Simulation summary

| crystal | space group | system | theory | result |
|---|---|---|---|---|
| rhombohedral SrAg$_2$ZrSn$_2$ | R3m | - | MACE-MPA-0 (machine-learned potential) | lowest optical-branch frequency at the BZ center (negative for an imaginary mode) 51.66 cm⁻¹ |
| Cu | - | under 8 GPa pressure | LDA | density of states N(E) averaged over approximately E$_F$ ± 0.2 eV 0.288 states/eV per atom; average Fermi velocity 11.12 10⁵ m/s |